Computed values

r2SCAN+D3(BJ)+SOC gives In substituting for Ga in Ga2Al2AsSb3 in P-4m2, No. 115 (site fraction 1/8) (remark: doubtful: it includes the strain energy of another functional's geometry) a substitutional energy of 0.05 eV.
DFT-r2SCAN predicts that a (10-10)-oriented surface of Ti3Co2Au3 in P-62m, No. 189 (5.9 Å thick) has a mean nearest-neighbor separation of 2.462 Å, a separation of the film's two opposite outermost atomic planes of 4.528 Å and a shortest interatomic distance of 2.331 Å.
SevenNet-l3i5 (machine-learned potential) predicts that a neutral Sc-on-Pt antisite in Sc4IrPt2Zn in R-3m (32-atom cell, from the pure elements) has an E_f of 2.74 eV.
DFT-PBEsol predicts that a (101)-oriented surface of Sc3Pt2In in P4/mmm, No. 123 (9.4 Å thick) has a density of electronic states g(E) within roughly 0.2 eV on either side of the Fermi level of 0.764 states/eV per atom.
DFT-r2SCAN predicts that Pb substituting for vanadium in L12 VCo3 (site fraction 1/8) has a density of electronic states g(E) within roughly 0.4 eV on either side of the Fermi level of 0.902 states/eV per atom.
PET-OMat-S (machine-learned potential) gives Li substituting for Ir in B2 IrAl in Pm-3m (1 in 16) a substitutional energy of 0.95 eV.
DFT-PBEsol predicts that Au substituting for vanadium in Mg3V2O8 in Cmce, No. 64 (site fraction 1/4) (remark: doubtful: the moment doesn't fit the electron count, so bands are partly filled on this k-mesh) has a cell spin magnetic moment of 1.5 Bohr magnetons and a maximum atom-resolved spin moment of 0.336 Bohr magnetons.
AM05 predicts that a (11-20)-oriented surface of AuCrTe2 in R-3m, No. 166 (3.9 Å thick) (remark: doubtful: it includes the strain energy of another functional's geometry) has an E_surf of 0.39 J m⁻².